Computed values

Crystal  Symmetry  System  Functional  Result
Al5P3As2  R3m  +1% uniaxial strain along [0001]  MACE-MPA-0 (machine-learned potential)  energy relative to the unstrained cell 0.946 meV/atom; uniaxial stress, positive in tension 1.398 GPa
PbTiCl6  R3  +3% biaxial strain in the (0001) plane, other dimensions held  rev-vdW-DF2  energy relative to the unstrained cell 5.823 meV/atom; mean in-plane stress, positive in tension 1.077 GPa
calcite-type aluminum orthoborate  R-3c  biaxially strained by -1.5% in the (0001) plane  PET-OMat-S (machine-learned potential)  energy relative to the unstrained cell 6.189 meV/atom; mean in-plane stress, positive in tension -8.470 GPa
cubic perovskite cesium cadmium fluoride  -  biaxially strained by -2.4% in the (001) plane  PBE  energy relative to the unstrained cell 8.795 meV/atom; mean in-plane stress, positive in tension -2.868 GPa